Ir4Cu (space group I4/m) by SCAN+rVV10 -> density of states within about 0.2 eV of the Fermi level 0.812 states/eV per atom
cubic AlAg2Y (space group Fm-3m) by GGA-PBEsol -> density of states within about 0.2 eV of the Fermi level 0.363 states/eV per atom, mean Fermi velocity 6.739 10⁵ m/s
orthorhombic CrHf2N3 (space group Immm) by HSE06 -> density of states within about 0.2 eV of the Fermi level 0.173 states/eV per atom, spin polarisation near the Fermi level -11.36 %, largest spin moment on one atom 2.968 μB
tetragonal Sn2Ag2La (space group I4/mmm), (100) facet, 9.0 Å film by r²SCAN+SOC (remark: doubtful) -> density of states within about 0.2 eV of the Fermi level 0.545 states/eV per atom
BaNi2Ge (space group R-3m) by GGA-PBEsol -> density of states within about 0.2 eV of the Fermi level 0.772 states/eV per atom, mean Fermi velocity 3.843 10⁵ m/s, shear modulus (Hill average) 28.89 GPa, Young's modulus (Hill average) 76.73 GPa, elastic constant C11 165.2 GPa, elastic constant C12 63.89 GPa
GaPd2Y, slab model of the (100) surface, about 7 Å thick, with Si for the outermost Ga by LDA (remark: doubtful: the average over energy may be far from the value at the Fermi level itself, and can even change the other way) -> density of states within about 0.2 eV of the Fermi level 0.719 states/eV per atom
Sc2SbTe (space group P4/mmm) by r²SCAN -> density of states within about 0.2 eV of the Fermi level 0.498 states/eV per atom, mean Fermi velocity 5.356 10⁵ m/s
hexagonal Y4SnC2Bi (space group P-6m2) by LDA -> density of states within about 0.2 eV of the Fermi level 0.367 states/eV per atom
tetragonal Cu4Pd5W (space group P4/mmm), (110) facet, 3.9 Å film by HSE06 -> density of states within about 0.2 eV of the Fermi level 0.418 states/eV per atom
hexagonal SnRh (space group P63/mmc), (10-10) facet, 10.1 Å film by r²SCAN+SOC (remark: doubtful) -> density of states within about 0.2 eV of the Fermi level 0.303 states/eV per atom
Zr3Ir2PdAl3 (space group P-62m), (10-10) surface, 6.2 Å film by HSE06 -> density of states within about 0.2 eV of the Fermi level 0.682 states/eV per atom
Ni2Sn2Sb (space group P21/m) by r²SCAN-L -> density of states within about 0.2 eV of the Fermi level 0.425 states/eV per atom
orthorhombic Mo3TaTi (space group Fmm2), (100) facet, 9.5 Å film by vdW-DF -> density of states within about 0.2 eV of the Fermi level 1.160 states/eV per atom
hexagonal PtCoFe (space group P-6m2), (11-20) facet, 10.2 Å film by GGA-PBEsol -> density of states within about 0.2 eV of the Fermi level 0.756 states/eV per atom, spin polarisation near the Fermi level -58.93 %, largest spin moment on one atom 2.908 μB
orthorhombic Al2Ca3Si2 (space group Immm), (010) facet, 11.1 Å film by GGA-PBEsol -> density of states within about 0.2 eV of the Fermi level 0.426 states/eV per atom
cubic NpH2 (space group Fm-3m) by GGA-PBEsol (remark: not the ground state) -> density of states within about 0.2 eV of the Fermi level 1.471 states/eV per atom, mean Fermi velocity 1.364 10⁵ m/s, spin polarisation near the Fermi level 74.91 %, largest spin moment on one atom 2.914 μB
tetragonal Zn4AgAu5 (space group P4/mmm), (110) facet, 8.6 Å film by LDA -> density of states within about 0.2 eV of the Fermi level 0.267 states/eV per atom
WNi2 (space group Immm), (110) surface, 4.2 Å film by WC -> density of states within about 0.2 eV of the Fermi level 1.004 states/eV per atom
cubic RuPu (space group Pm-3m), (110) facet, 7.0 Å film by r²SCAN (remark: doubtful) -> density of states within about 0.2 eV of the Fermi level 1.635 states/eV per atom, spin polarisation near the Fermi level 55.16 %, largest spin moment on one atom 5.278 μB
tetragonal RhIrTi4 (space group P4/mmm), (110) facet, 8.6 Å film by r²SCAN+SOC -> density of states within about 0.2 eV of the Fermi level 0.932 states/eV per atom
tetragonal ZnMoNb2 (space group P4/mmm), (110) facet, 9.2 Å film by r²SCAN -> density of states within about 0.2 eV of the Fermi level 0.762 states/eV per atom
rhombohedral ZnNiBe6 (space group R-3m) by SG4 -> density of states within about 0.2 eV of the Fermi level 0.193 states/eV per atom
tetragonal Ag5Pd4 (space group I4/mmm) by HSE06 -> density of states within about 0.2 eV of the Fermi level 0.222 states/eV per atom
MoSn5 (space group I4/mcm), (100) surface, 7.1 Å film by HSEsol (remark: doubtful) -> density of states within about 0.2 eV of the Fermi level 0.387 states/eV per atom